Simulation summary

[ωB97M-V without VV10//ωB97X-D3(BJ)] gaseous Sn(SH)4, name: tetrakis(sulfanyl)tin: dipole moment = 0.01 D
[ωB97X-D3(BJ)] gaseous Al(CH3CH(CH3)O)(N(CH3)2)(CH3): dipole moment = 0.89 D